According to r2SCAN+rVV10, the reaction N-Zr(C5H5)(NMe2)2* + N2H4 → N-Zr(C5H5)(NMe2)(NHNH2)* + HNMe2 (co-reactant's ligand exchange; following N-H* + ZrCp(NMe2)3 → N-Zr(C5H5)(NMe2)2* + HNMe2; the grafted Zr is bonded to one NH of the surface) on β-Si₃N₄(0001) (NH₂: 6.0/nm², NH: 6.0/nm²) (cell area 1.50 nm²) has a final-state Zr–N bond length (new bond) of 2.07 angstrom.